| Formula | System | Functional | Remark | O 1s binding energy shift without final-state effects, relative to the O average in the defect-free film [eV] | ΔEB(O 1s, initial state) with respect to the same site in the defect-free cell [eV] |
|---|---|---|---|---|---|
| amorphous InGaZnO4 with a low mass density of 5.24 g cm⁻³ | O atom (bonded to 2 In and 1 Ga; 3.58 Å from the defect) at interstitial H (charge +1; as a hydroxyl; nearest metals In at 2.6 Å, In at 2.6 Å, In at 2.9 Å, Ga at 3.1 Å and In at 3.1 Å) | r2SCAN | not checked against measurements; a learned potential made the glass; without the cell's charged background, about 0.2 eV higher per unit of positive charge; with the core hole its sign may differ | 0.04 | 0.04 |